1. Ir₃Ba₂O₉ (I23), substitutional F on the O site (site 1 of 2), site fraction 1/18: HSE substitution energy -1.84 eV
2. Sc₈Te₇Se₅ (P1): WC (remark: doubtful: it includes the strain energy of another functional's geometry) formation energy -1.47 eV per atom
3. AlIn₃N₄ (Pm): r²SCAN calculated widest gap near the Fermi level 0.650 eV, calculated gap between filled and empty levels 0.650 eV
4. (100) Cd₅SSe₄ surface (I-4m2), 4.3 Å thick layer: HSE surface energy 0.26 J/m²
5. Zr4AsSe3S2 (C2/m): r²SCAN density 5.357 g/cm³, mean distance to the nearest neighbour 2.624 Å, lattice constant a 16.15 Å, lattice constant b 3.793 Å, lattice constant c 7.699 Å, β of the conventional cell 103.1 °
6. ZnAgMg (P-6m2), substitutional Li on the Zn site, site fraction 1/12: r²SCAN density of states within about 0.4 eV of the Fermi level 0.264 states/eV per atom
7. MgHf4In5 (P4/mmm): GGA-PBEsol (remark: doubtful: the cell is unstable against strain in DFT) elastic constant C11 170.7 GPa, elastic constant C12 44.33 GPa, elastic constant C13 63.51 GPa, elastic constant C33 138.6 GPa, elastic constant C44 -20.83 GPa
8. (100) CsAsF₄ surface (C2), 7.6 Å thick layer: r²SCAN-L electron affinity 1.83 eV